formula & symmetry & functional & solar absorptance α$_{s}$ (flat surface) [%] & quasi-static Q$_{LSPR}$ (−ε$_{1}$/ε$_{2}$) at 450 nm & reflectivity R(λ = 450 nm) [%] & reflectance difference between polarizations at 450 nm [points] \\
\hline
NbOsB3 & Cmcm & DFT (r2SCAN) & 40 & 0.00 & 53 & 10 \\